First-principles data

Task: estimate the r²SCAN result for monoclinic NaAgV2O4F4 in #13.
Answer: hole mass (along c) 9.9 m_e and hole mass (along b) 37 m_e

Q: What does r²SCAN+rVV10 give for monoclinic C12H22Si2 in #14?
A: The hole mass (along b) is 3.6 m_e, the hole mass (at 6° from the normal to the ab plane) is 4.4 m_e and the hole mass (at 6° from a) is 12 m_e.

Task: estimate the r²SCAN result for NaNd2IrO6 in P21/c.
Answer: hole mass (at 20° from a) 4.8 m_e and hole mass (at 20° from the normal to the ab plane) 12 m_e

Task: estimate the r²SCAN+U result for monoclinic ZnCrSnF6 in #9.
Answer: hole mass (at 29° from the normal to the bc plane) 22 m_e and hole mass (at 2° from [10−1]) 39 m_e

Q: What does r²SCAN+rVV10 give for C19H13Cl2NO2S in P-1?
A: The hole mass (at 19° from the normal to the ac plane) is 33 m_e.

Q: What does r²SCAN+U give for triclinic Sr2Fe2(PO4)3F2 in #2?
A: The hole mass (at 12° from [011]) is 9.0 m_e, the hole mass (at 21° from [1−11]) is 10 m_e and the hole mass (at 22° from [110]) is 19 m_e.

Q: What does r²SCAN+rVV10 give for monoclinic Bi2AsS2 in #12?
A: The hole mass (at 9° from the normal to the bc plane) is 0.18 m_e, the hole mass (at 9° from c) is 0.38 m_e and the hole mass (along b) is 0.56 m_e.

Task: estimate the r²SCAN result for tetragonal AgBeAsO4 in #82.
Answer: hole mass (in the ab plane) 2.4 m_e and hole mass (along c) 16 m_e